Formula & Space group & Theory & Remark & E$_{form}$ [eV per atom] \\
\hline
La2OS2 & Ibam & SCAN+rVV10 & - & -3.07 \\
Cs$_{2}$ZnPbCl$_{6}$ & Fm$\bar{3}$m, no. 225 & DFT-HSE06 & - & -1.60 \\
BaAg2Ga & R-3m & MS-B86bl & - & -0.29 \\
RhNiZn$_{2}$ & Fm$\bar{3}$m, no. 225 & WC & - & -0.34 \\
HfV3C4 & Pm-3m & RPA@r2SCAN & - & -0.49 \\
Ta$_{2}$W$_{2}$Ru & I4/mmm, no. 139 & DFT-HSE06 & - & -0.30 \\
BaCuSn$_{3}$ & I4mm, no. 107 & DFT (LDA) & doubtful: it includes the strain energy of another functional's geometry & -0.44 \\
Hg4SSe3 & P-4m2 & DFT-r2SCAN & - & -0.24 \\